DFT results

Formula, Space group, Case, Functional, Remark, Result
SrB₂S₄, "R3̄, No. 148", free holes, HSE06 + spin-orbit coupling, -, Seebeck coefficient at 900 K (doping 1e+18 per cm³) 804 μV/K; Seebeck coefficient at 900 K (doping 1e+19 per cm³) 606 μV/K; Seebeck coefficient at 900 K (doping 1e+20 per cm³) 407 μV/K; Seebeck coefficient at 900 K (doping 1e+21 per cm³) 211 μV/K
InAsSe, "Pnma, No. 62", conduction electrons, r2SCAN + spin-orbit coupling, "The undoped crystal's own electrons and holes change the coefficient by 10 μV/K or more up to 10¹⁸ per cm³ at 900 K, and the second set's often at heavier doping and lower temperature too. Those values hang on the gap, and on giving electrons and holes the same relaxation time. r2SCAN usually makes a gap too narrow. HSE06 gives these bands a gap of 1.22 eV", Seebeck coefficient at 900 K (doping 1e+18 per cm³) -501 μV/K; Seebeck coefficient at 900 K (doping 1e+19 per cm³) -333 μV/K; Seebeck coefficient at 900 K (doping 1e+20 per cm³) -158 μV/K